We ran DFT (r2SCAN) on a (110) slab of NiAg₈ [No. 139] (t_film = 6.0 Å) and found that its density of states within about 0.2 eV of the Fermi level is 0.379 states/eV per atom.

We ran vdW-DF-C09 on the (100) surface of SrAg5In [I-4m2] (7.2 Å film) and found that its density of states within about 0.2 eV of the Fermi level is 0.352 states/eV per atom.

When a (101) slab of WMo₄Si₃ [No. 140] (t_film = 10.9 Å) is calculated with DFT (r2SCAN), the density of states within about 0.2 eV of the Fermi level is 0.695 states/eV per atom.

When a (100) slab of MgMnP [No. 129] (t_film = 9.3 Å) is calculated with hybrid DFT (HSE06), the density of states within about 0.2 eV of the Fermi level is 0.204 states/eV per atom, the spin polarisation near the Fermi level is -39.91 % and the largest spin moment on one atom is 3.982 μB.